First-principles data

Mg<sub>6</sub>Rh<sub>2</sub>Pd (P-3m1)
functional: MACE-MPA-0 (machine-learned potential)
remark: without LO-TO splitting
highest Γ-point phonon frequency: 303 cm^-1

LiInSn<sub>2</sub>O<sub>6</sub> (R3)
functional: SevenNet-0+D3(BJ) (machine-learned potential)
remark: without LO-TO splitting
highest Γ-point phonon frequency: 662 cm^-1

TiTa2NbC2 (Pm)
functional: MACE-MPA-0 (machine-learned potential)
remark: without LO-TO splitting
highest Γ-point phonon frequency: 613 cm^-1

PbCrF<sub>6</sub> (R-3)
functional: SevenNet-0 (machine-learned potential)
remark: doubtful: it relaxed to a cell whose proportions differ from the given one's by over 8%; without LO-TO splitting
highest Γ-point phonon frequency: 419 cm^-1

TaV<sub>2</sub>MoS<sub>6</sub> (R3), at 5 GPa
functional: PBEsol
remark: without LO-TO splitting
highest Γ-point phonon frequency: 477 cm^-1

ScSnTe (P4/nmm), +1% biaxial strain in the (001) plane, other dimensions held
functional: SevenNet-0 (machine-learned potential)
remark: without LO-TO splitting
highest Γ-point phonon frequency: 189 cm^-1

BaCaSbF (P4/nmm), on the lattice of BaCaAsF
functional: PBEsol
remark: without LO-TO splitting
highest Γ-point phonon frequency: 258 cm^-1

CaYIr<sub>4</sub> (F-43m)
functional: PBEsol
remark: without LO-TO splitting
highest Γ-point phonon frequency: 227 cm^-1

NaBHfO4 (I-4)
functional: PBEsol
remark: without LO-TO splitting
highest Γ-point phonon frequency: 936 cm^-1

tetragonal Al3Cu3NbTa (P4mm)
functional: HSEsol
remark: without LO-TO splitting
highest Γ-point phonon frequency: 352 cm^-1

NaSrP (F-43m)
functional: LDA
remark: without LO-TO splitting
highest Γ-point phonon frequency: 219 cm^-1

CaLuZn<sub>4</sub> (F-43m)
functional: PBEsol
remark: without LO-TO splitting
highest Γ-point phonon frequency: 214 cm^-1

Ba2RuInO6 (Fm-3m), +0.5% biaxial strain in the (111) plane
functional: SevenNet-0 (machine-learned potential)
remark: not the ground state; without LO-TO splitting
highest Γ-point phonon frequency: 697 cm^-1

AgScSO5 (C2/c)
functional: MACE-MPA-0 (machine-learned potential)
remark: without LO-TO splitting
highest Γ-point phonon frequency: 1049 cm^-1

ZrSe<sub>2</sub> (I-42d)
functional: PBEsol
remark: without LO-TO splitting
highest Γ-point phonon frequency: 269 cm^-1

K<sub>2</sub>HgSnSe<sub>4</sub> (I-42m)
functional: r2SCAN
remark: without LO-TO splitting
highest Γ-point phonon frequency: 238 cm^-1

CsSnH<sub>2</sub>Br (Cm)
functional: SOGGA
remark: without LO-TO splitting
highest Γ-point phonon frequency: 1495 cm^-1

In<sub>2</sub>Al<sub>3</sub>GaAs<sub>4</sub>P<sub>2</sub> (Cm), at 1 GPa
functional: r2SCAN
remark: without LO-TO splitting
highest Γ-point phonon frequency: 391 cm^-1

Cd<sub>2</sub>Au<sub>3</sub>Si (R-3m), on the lattice of Cd2Ni3Si
functional: r2SCAN
remark: without LO-TO splitting
highest Γ-point phonon frequency: 595 cm^-1

Cu<sub>2</sub>Ga<sub>2</sub>Se<sub>3</sub>S (C2)
functional: LDA
remark: without LO-TO splitting
highest Γ-point phonon frequency: 334 cm^-1

LiNbO<sub>2</sub> (P6<sub>3</sub>/mmc)
functional: PET-OMat-S+D3(BJ) (machine-learned potential)
remark: without LO-TO splitting
highest Γ-point phonon frequency: 698 cm^-1

PbInN (P4/nmm)
functional: PBEsol
remark: without LO-TO splitting
highest Γ-point phonon frequency: 517 cm^-1

Rb<sub>2</sub>ZrCl<sub>2</sub>Br<sub>4</sub> (C2/m), -1% uniaxial strain along [010]
functional: PBEsol
remark: without LO-TO splitting
highest Γ-point phonon frequency: 303 cm^-1

Na2MgSiTe4 (I-42m), on the lattice of Na2MgSiSe4
functional: PBEsol
remark: without LO-TO splitting
highest Γ-point phonon frequency: 365 cm^-1